Computed values

1. SrCeN2 (10-14) with a NiBr2 (0001) overlayer: r2SCAN+rVV10 work of separation 0.55 J/m², shortest distance across 3.29 Å, interface dipole 1.81 eV
2. Mg3P2 (110) with a Rb2O (110) overlayer: r2SCAN+rVV10 work of separation 1.29 J/m², shortest distance across 1.86 Å, interface dipole -2.66 eV
3. PbSe (100) with a Ba2ZrS4 (001) overlayer: r2SCAN+rVV10 work of separation 0.48 J/m², shortest distance across 3.03 Å, interface dipole -1.03 eV
4. Ba2ZrO4 (001) with a SrBi2O4 (100) overlayer: r2SCAN+rVV10 work of separation 0.37 J/m², shortest distance across 3.07 Å, interface dipole 0.06 eV
5. P63/mmc Mg(10-11) on I41/amd ZrSiO4(110): r2SCAN+rVV10 (remark: this method failed a lab check: work of separation) work of separation 1.08 J/m²
6. TiIr3 (111) with a FePt (101) overlayer: r2SCAN+rVV10 work of separation 4.94 J/m², shortest distance across 2.59 Å, contact potential -0.20 eV
7. InN (11-20) with a ScSb (100) overlayer: r2SCAN+rVV10 (remark: this method failed a lab check: work of separation) work of separation 2.42 J/m²
8. Pd2Si (11-21) with an Ir3Ge7 (110) overlayer: r2SCAN+rVV10 work of separation 2.39 J/m², shortest distance across 2.35 Å, contact potential -0.29 eV
9. RbLaSe2 (0001) with a trigonal La2O3 (0001) overlayer: r2SCAN+rVV10 work of separation 0.18 J/m², shortest distance across 2.98 Å, interface dipole 0.31 eV
10. SrHfO3 (001) with a ZrOS (110) overlayer: r2SCAN+rVV10 work of separation 1.89 J/m², shortest distance across 2.02 Å, interface dipole 1.56 eV
11. Fddd TiSi2(001) on I-42d ZnSiAs2(110): r2SCAN+rVV10 (remark: this method failed a lab check: work of separation) work of separation 1.42 J/m²
12. Bi (0001)/B-terminated W2B (001) (CuAl2 type) interface: r2SCAN+rVV10 work of separation 1.06 J/m², work of adhesion (at most twice the metal's surface energy) 0.62 J/m², contact angle 0 degrees, spacing 2.06 Å